Calculated properties

| compound | symmetry | functional | remark | energy of mixing from SnWS2Se2 and SnWS2Te2 in the P3m1 structure [meV/atom] |
|---|---|---|---|---|
| Sn2W2S4Te3Se | P3m1 | rVV10 | doubtful: the cell and its end members may not have kept one structure | 28.84 |
| Sn2W2S4TeSe3 | P3m1 | rVV10 | doubtful: the cell and its end members may not have kept one structure | 28.02 |